Computed values

According to r2SCAN+rVV10, the etch step (*Ge)2(*GeH)GeH + HF(g) → (*Ge)2(*GeH)GeF + H2(g) (HF replacing H) on Ge(100)-(2×1), with one H on each dimer atom (1.28 nm² cell) has a Ge–F distance of the newly created bond at the product geometry of 1.77 Å. At the r2SCAN+rVV10 level, the etch step (*Ge)2(*SiH)GeH + HF(g) + HF(g) → (*Ge)2(*SiH)GeF + HF(g) + H2(g) (HF replacing H, with a second HF as the proton's relay) on Si$_{0.5}$Ge$_{0.5}$(100)-(2×1) surface, each dimer atom capped by one H (1.22 nm² cell) (remark: one random arrangement of the alloy) shows an equilibrium length of the newly formed Ge-F bond in the optimized product structure of 1.76 Å.